Computed values

Mg-Ni-Zn compound MgNiZn (Imma, no. 74) / PET-OMat-S (machine-learned potential) / isotropic shear modulus μ (Hill approximation): 47.96 GPa / Young's modulus (Voigt–Reuss–Hill average): 122.8 GPa / isotropic Poisson ratio (VRH): 0.280 / polycrystalline longitudinal sound velocity: 5.283 km/s / shear sound speed (polycrystalline): 2.920 km/s / θ$_{D}$ from elastic constants: 396.3 K
ScRuP (scandium ruthenium phosphide) (P$\bar{6}$2m, no. 189) / HSE06 / density of states N(E) averaged over approximately E$_{F}$ ± 0.2 eV: 0.223 states/eV per atom
ZnN6 (P21/c), +1.5% uniaxial strain along [010] / PET-OMAD-S+D3(BJ) (machine-learned potential) / lowest zone-centre optic mode frequency (negative when imaginary): 29.09 1/cm
Y6AsPS4 (C2/m) / r2SCAN / density of states N(E) averaged over approximately E$_{F}$ ± 0.4 eV: 0.364 states/eV per atom / maximum zone-centre phonon frequency ω$_{max}$ of the modelled cell: 310.8 1/cm / mixing energy relative to Y$_{3}$AsS$_{2}$ and Y$_{3}$PS$_{2}$ in the P$\bar{3}$m1 structure: 0.835 meV/atom
LuSi$_{2}$TaO$_{8}$ (I$\bar{4}$m2, no. 119) / SG4 / volume: 10.8 Å³/atom
ordered HgSe$_{0.2}$Te$_{0.8}$ (R3m, no. 160) / r2SCAN / volume: 34.3 Å³/atom
In2B4P3Sb3 (P3m1) / PBEsol / calculated energy band gap: 0.00 eV
H$_{3}$OCl (R3m, no. 160) / LDA (remark: doubtful: it relaxed to a cell whose proportions differ from the given one's by over 8%) / E$_{f}$: -1.21 eV atom⁻¹
Ca-Ru-Ga compound CaRuGa$_{2}$ (P4/mmm, no. 123) / WC / E$_{f}$: -0.38 eV atom⁻¹
Al$_{3}$BN$_{2}$P$_{2}$ (P$\bar{4}$m2, no. 115) / MS2 / E$_{f}$: -0.86 eV atom⁻¹
Cr3Si-type Nb$_{3}$Rh / r2SCAN / electron-phonon coupling parameter: 0.399 / mean free path of electrons at room temperature: 5.231 nm
SrRu3Ga2 (P6/mmm) / PBEsol+DMFT / long-time d-shell moment in the paramagnet (maximum over sites): 0.419 μ_B / largest instantaneous d-shell moment m$_{inst}$: 1.555 μ_B / quasiparticle mass enhancement: 1.470
Al$_{3}$BNP$_{3}$ (Cm, no. 8), external pressure of 6 GPa / HSE06 / volume: 14.8 Å³/atom
YGaH$_{6}$ (yttrium gallium hydride) (R$\bar{3}$m, no. 166), lattice fixed to that of YRhH$_{6}$ / r2SCAN / density of states N(E) averaged over approximately E$_{F}$ ± 0.2 eV: 0.066 states/eV per atom
α-SnS (Pnma), +1.5% biaxial strain in the (001) plane / LDA / calculated direct band gap: 0.707 eV; vs experiment: unstrained SnS (orthorhombic, Pnma): smallest direct gap 1.3 eV
BiSb$_{3}$S$_{4}$Se$_{2}$ (Cm, no. 8) / HSE06+D3(BJ) / calculated energy band gap: 0.54 eV
Nb$_{4}$ZnSnC$_{2}$ (niobium zinc tin carbide) (P$\bar{6}$m2, no. 187) / r2SCAN / density of states N(E) averaged over approximately E$_{F}$ ± 0.2 eV: 0.497 states/eV per atom
CsCdGaCl$_{6}$ (cesium cadmium gallium chloride) (P312, no. 149) / r2SCAN / E$_{f}$: -1.57 eV atom⁻¹
Be$_{4}$SeO$_{3}$ (P$\bar{4}$3m, no. 215) / r2SCAN / density ρ: 3.673 g/cm^3 / nearest-neighbor distance averaged over all atoms: 1.790 Å / lattice parameter along the a axis: 4.193 Å / mean bond length at the Se site for 4-fold coordination: 2.024 Å / mean bond length at the O site for 4-fold coordination: 1.757 Å
L12 Ni$_{3}$Fe, uniaxially strained by -3% along [110], zero transverse strain / SevenNet-0 (machine-learned potential) / lowest zone-centre optic mode frequency (negative when imaginary): 194.5 1/cm
CaN$_{2}$Cl$_{2}$ (C2/m, no. 12), (001) plane strained biaxially by +1.6% / r2SCAN+rVV10 / E(ε) − E(0): 1.471 meV/atom / direction-averaged in-plane stress σ$_{ip}$ (positive for tension): 0.563 GPa
YZnAsO (R$\bar{3}$m, no. 166) / PBEsol (remark: doubtful) / average ε$_{∞}$: 9.416 / directionally averaged long-wavelength refractive index: 3.069
Na$_{2}$BaSnCl$_{6}$ (sodium barium tin chloride) (R3, no. 146) / r2SCAN+rVV10 / E$_{f}$: -2.07 eV atom⁻¹
NaNbOCl$_{4}$ (C2, no. 5) / r2SCAN+D3(BJ) / lowest zone-centre optic mode frequency (negative when imaginary): -46.59 1/cm / average ε$_{∞}$: 3.523 / directionally averaged long-wavelength refractive index: 1.877